First-principles data

r2SCAN+SOC predicts that InAl4Sb4P [Cm, no. 8] has a V/N of 28.4 Å^3/atom.
PET-MAD-S 1.6 (machine-learned potential) gives GaAlO2 [R-3m, no. 166] (-2.4% [1-100] uniaxial strain) a lowest ω_opt(Γ) (< 0 if imaginary) of 147.5 cm⁻¹.
HSE06+D3(BJ) predicts that Zn2TeCl2 [C2/m, no. 12] has an average DOS within approximately ±0.4 eV of the Fermi level of 0.082 states/eV per atom.
SevenNet-0 (machine-learned potential) predicts that ScBiSbInO6 [R3, no. 146] (under 4 GPa pressure) has a V/N of 13.8 Å^3/atom.
DFT-PBEsol predicts that SrPd2SiAs [I4mm, no. 107] has an average DOS within approximately ±0.2 eV of the Fermi level of 0.472 states/eV per atom, a Hill shear modulus of 44.11 GPa, a Young's modulus (Voigt–Reuss–Hill average) of 115.7 GPa, a C11 of 170.7 GPa, a C12 of 46.39 GPa and a C13 of 81.34 GPa.
DFT-PBEsol predicts that NbO [Pm-3m] (at 5 GPa) has an average DOS within approximately ±0.2 eV of the Fermi level of 0.371 states/eV per atom, a Drude plasma energy ħω_p averaged over directions of 5.688 eV and a ρ_0λ averaged over transport directions of 9.844 10⁻¹⁶ Ω m².
WC gives MgYAl4 [P-3m1] (remark: doubtful: it includes the strain energy of another functional's geometry) a formation enthalpy of -0.28 eV/atom.
DFT-r2SCAN gives Y3LuO8 [Cm, no. 8] an ε(0) of 11.2.
rVV10 predicts that HfRuBr6 [P-31m] has a K_0 of 18 GPa.
DFT-PBEsol gives Ag2HgSiTe4 [Pmn2_1, no. 31] a K_0 of 47 GPa.
DFT-HSE06 predicts that CdIn4P4S [R3m, no. 160] has a theoretical direct band gap of 1.266 eV.
DFT (LDA) gives SrPd2GeP [I4mm] an average DOS within approximately ±0.2 eV of the Fermi level of 0.455 states/eV per atom.